Simulation summary

Q: What does r2SCAN+D4 give for Lu2SbS3I3 (No. 11)?
A: The ΔE_f is -1.4 eV per atom.

Task: estimate the PBE result for Sc2FeH2 (I4/mmm).
Answer: ΔE_f -0.3 eV per atom